DFT-r2SCAN gives Ge₃Nd₂Zn₆ (No. 189) a N_5d(EF) of Nd in states/(eV·Nd atom) of 0.29, a N_3d(EF) of Zn in states/(eV·Zn atom) of 0.004, a N_4s(EF) of Ge in states/(eV·Ge atom) of 0.010 and a N_4p(EF) of Ge in states/(eV·Ge atom) of 0.063.

DFT-r2SCAN predicts that Ca3Ag4Au4 (Immm) has a first-neighbor distance r(Ag–Au) of 2.72 Å and a first-neighbor distance r(Ca–Au) of 3.14 Å.

r2SCAN+rVV10 predicts that As₂AuBa₂Pt (No. 187) has a first-neighbor distance r(Au–As) of 2.55 Å, a first-neighbor distance r(Pt–As) of 2.55 Å and a first-neighbor distance r(Ba–Pt) of 3.41 Å.

DFT-r2SCAN predicts that Pt₅Sn₂ (No. 123) has an elastic stiffness C11 of 256 GPa, an elastic stiffness C12 of 158 GPa, an elastic stiffness C13 of 165 GPa, an elastic stiffness C33 of 248 GPa, an elastic stiffness C44 of 79.0 GPa and an elastic stiffness C66 of 93.4 GPa.

r2SCAN+U predicts that Cr₂InMnO₆ (No. 1) has a 3d-projected electron count per Mn site in the occupied bands of 4.9, a centre of gravity of the occupied Mn 3d states with respect to the top of the valence band of -3.83 eV, a 5s-projected electron count per In site in the occupied bands of 0.5, a centre of gravity of the occupied In 5s states with respect to the top of the valence band of -5.96 eV, a 5p-projected electron count per In site in the occupied bands of 0.7 and a centre of gravity of the occupied In 5p states with respect to the top of the valence band of -4.68 eV.

r2SCAN+rVV10 gives MoSe₃TeV (No. 156) a first-neighbor distance r(V–Se) of 2.50 Å, a first-neighbor distance r(Mo–Se) of 2.53 Å and a first-neighbor distance r(Mo–Te) of 2.71 Å.

r2SCAN+SOC predicts that N₆NpRb₃Th₂ (No. 12) has a valence-band spin splitting Δv of 0.00 meV, a linear-in-k valence-band spin-splitting parameter of 0.00 eV Å, a conduction-band spin splitting of 0.00 meV and a k-linear conduction-band spin-splitting coefficient of 0.00 eV Å.

DFT-r2SCAN predicts that Sc4AlGeN2 (P-6m2) has an imaginary part of the interband dielectric function at 3 eV of 9.0 and an imaginary part of the interband dielectric function at 5 eV of 7.6.

r2SCAN+rVV10 gives Bi₄Sc₅Se (No. 139) a B0 of 69 GPa.

DFT-r2SCAN gives Au₁₁In₉ (No. 12) a 5d-projected electron count per Au site in the occupied bands of 9.6, a normalized first moment of the occupied Au 5d projected density of states about EF of -5.01 eV, a 5s-projected electron count per In site in the occupied bands of 1.3, a normalized first moment of the occupied In 5s projected density of states about EF of -5.78 eV, a 5p-projected electron count per In site in the occupied bands of 2.1 and a normalized first moment of the occupied In 5p projected density of states about EF of -3.87 eV.

DFT-HSE06 predicts that Bi₆Ce₂Sr₃Th (No. 12) has a calculated VBM–CBM gap of 0.00 eV.

DFT-r2SCAN gives Al₄LaPd₂Ru (No. 166) an absorption cross section per unit volume of a small sphere in water from 400 to 700 nm of 20 μm²/μm³ and an absorption cross section per unit volume of a small sphere in water from 700 to 1350 nm of 6.6 μm²/μm³.